Computed values

Q: What does PBEsol ΔSCF on r²SCAN+rVV10 geometries give for a surface N atom (bonded to 3 Si; 2.0 Å below the adsorbate-free surface's top heavy atom) beside reacted GaMe3 (split into CH3Ga (on N) and 2 × CH3 (on Si)) on adsorbate-free β-Si3N4(10-10) (areal coverage of 0.76 per square nanometer) (remark: its lab check passed, but had no case like this; other products may be lower)?
A: The N 1s BE (vs. E_vac of the adsorbate-free surface, one-point calibration to experiment) is 403.51 eV and the ΔE_B(N 1s) relative to the substrate line is -0.15 eV.